| formula | symmetry | system | theory | result | lab value |
|---|---|---|---|---|---|
| Mn₂Co₃Al | P3̄m1 | - | r2SCAN | density 7.63 g/cm³; energy above competing phases 33 meV/atom; cohesive energy 4.31 eV/atom; states at Fermi level 0.52 per eV per atom | - |
| RuW₇S₁₆ | Amm2 | - | HSE06+D3 | density 7.82 g/cm³; energy above competing phases 113 meV/atom | - |
| Mg₄Te₃S | Pmm2 | - | r2SCAN | density 3.47 g/cm³; energy above competing phases 39 meV/atom; cohesive energy 3.25 eV/atom | - |
| SrRhSb | Pnma | - | r2SCAN | density 7.27 g/cm³; energy above competing phases 59 meV/atom; cohesive energy 4.08 eV/atom; states at Fermi level 0.66 per eV per atom | - |
| AlCrO₃ | P2₁/m | - | r2SCAN+U+rVV10 | density 3.97 g/cm³; energy above competing phases 102 meV/atom | - |
| AgCuHgGeS₄ | I4̄ | - | r2SCAN+rVV10 | density 5.64 g/cm³; energy above competing phases 6 meV/atom; cohesive energy 3.38 eV/atom | - |
| V₃CSe | Cmcm | - | r2SCAN | density 6.43 g/cm³; energy above competing phases 239 meV/atom; cohesive energy 5.36 eV/atom; states at Fermi level 0.65 per eV per atom | - |
| Ca₂RuZn₃ | R3̄m | - | r2SCAN | density 5.62 g/cm³; energy above competing phases -8 meV/atom; cohesive energy 2.74 eV/atom; states at Fermi level 0.46 per eV per atom | - |
| Ca₂Cd₃Se₅ | I4̄m2 | - | r2SCAN+rVV10 | density 4.37 g/cm³; energy above competing phases 164 meV/atom; cohesive energy 3.39 eV/atom | - |
| Ba₁₅HfZr₄Ti₁₂O₄₈ | P1 | - | r2SCAN | density 6.08 g/cm³; energy above competing phases 33 meV/atom; cohesive energy 6.58 eV/atom | - |
| InIr₂O₆ | P2₁/m | - | SCAN | density 9.63 g/cm³ | - |
| AgHg2AlS4 | I-42m | - | r2SCAN+rVV10 | density 5.95 g/cm³; energy above competing phases 27 meV/atom; cohesive energy 3.13 eV/atom | - |
| AlSb | - | - | r2SCAN+rVV10 | density 4.23 g/cm³; cohesive energy 3.50 eV/atom | density 4.218 g/cm³ (sphalerite), cohesive energy 694 kJ/mol (zincblende, 298 K, atomization enthalpy from thermochemical data) |
| Nb₅Ga₄ | P6₃/mcm | - | r2SCAN | density 8.28 g/cm³; energy above competing phases 16 meV/atom; cohesive energy 5.26 eV/atom; states at Fermi level 0.37 per eV per atom | - |
| Mg₂Ge₂As₃P | C2 | - | r2SCAN+rVV10 | density 3.93 g/cm³; energy above competing phases 17 meV/atom; cohesive energy 3.42 eV/atom | - |
| Ru₂NbGe | I4/mmm | - | r2SCAN | density 10.37 g/cm³; energy above competing phases 79 meV/atom; cohesive energy 6.06 eV/atom; states at Fermi level 0.65 per eV per atom | - |
| Pd₃₂C | Pm3̄m | NSP calculation | r2SCAN | density 11.68 g/cm³; cohesive energy 4.18 eV/atom; states at Fermi level 1.828 per eV per atom | - |
| anilite (Cu₇S₄) | - | - | HSE06 | density 5.54 g/cm³; energy above competing phases 19 meV/atom | density 5.68 g/cm³ (anilite, calculated from X-ray cell) |
| pinchite (Hg₅O₄Cl₂) | - | - | r2SCAN | density 8.93 g/cm³; energy above competing phases -8 meV/atom; cohesive energy 2.01 eV/atom | density 9.5 g/cm³ (pinchite, natural mineral specimen, specific gravity) |
| Rb₂PbO₂ | P1̄ | - | r2SCAN+rVV10 | density 5.59 g/cm³; energy above competing phases -12 meV/atom; cohesive energy 3.50 eV/atom | - |
| alpha-Tl | - | - | r2SCAN+rVV10 | density 11.69 g/cm³; energy above competing phases -1 meV/atom; cohesive energy 2.35 eV/atom; states at Fermi level 0.39 per eV per atom | density 11.85 g/cm³ (α, hexagonal, 293 K), cohesive energy 182 kJ/mol (hcp) |
| Ba₅Ta₄O₁₅ | P3̄m1 | - | r2SCAN+rVV10 | density 8.04 g/cm³; energy above competing phases -55 meV/atom; cohesive energy 7.02 eV/atom | - |
| Sc₄Pd₃In | Im3̄m | - | r2SCAN | density 6.71 g/cm³; energy above competing phases 68 meV/atom; cohesive energy 4.61 eV/atom; states at Fermi level 0.59 per eV per atom | - |
| Ca₁₁Al₁₄O₃₂ | C2 | - | r2SCAN | density 2.56 g/cm³; energy above competing phases 14 meV/atom; cohesive energy 6.18 eV/atom | - |
| La₂ZnO₂ | I4/mmm | - | r2SCAN | density 5.69 g/cm³; energy above competing phases 92 meV/atom; cohesive energy 5.49 eV/atom; states at Fermi level 0.50 per eV per atom | - |
| PbCu2SiS4 | P3221 | - | r2SCAN+rVV10 | density 5.16 g/cm³; energy above competing phases 13 meV/atom; cohesive energy 4.13 eV/atom | PbCu2SiS4 (α, trigonal): density 5.0664 g/cm³ (calculated from X-ray cell) |
| RbNaCdO₂ | C2/c | - | r2SCAN+rVV10 | density 4.76 g/cm³; energy above competing phases -15 meV/atom; cohesive energy 3.15 eV/atom | - |
| Bi₁₄MoO₂₄ | P1 | - | r2SCAN | density 8.50 g/cm³; energy above competing phases -1 meV/atom; cohesive energy 4.11 eV/atom | - |
| Sc4TaN5 | I4/m | - | r2SCAN | density 6.48 g/cm³; energy above competing phases 25 meV/atom; cohesive energy 6.83 eV/atom; states at Fermi level 0.21 per eV per atom | - |
| GaSn₁₅O₃₂ | Fmmm | - | B3LYP | density 6.67 g/cm³; energy above competing phases 44 meV/atom | - |
| Zn2GeTe4 | I-42m | - | r2SCAN+rVV10 | density 5.59 g/cm³; energy above competing phases 17 meV/atom; cohesive energy 2.78 eV/atom | - |
| Zr2TiN | R-3m | - | r2SCAN | density 5.96 g/cm³; energy above competing phases 159 meV/atom; cohesive energy 6.13 eV/atom; states at Fermi level 0.58 per eV per atom | - |